Calculated properties

Crystal	Space group	System	Functional	Result
Y2AuCu4Ga3	P-4m2	neutral Cu vacancy (site 1 of 3), 30-atom cell, from the pure elements	PET-MAD-S 1.6 (machine-learned potential)	formation enthalpy 0.8 eV
SrAl	#63	neutral C interstitial, 32-atom simulation cell	optB88-vdW	D(E) averaged from about 0.4 eV below to about 0.4 eV above EF 0.671 states/eV per atom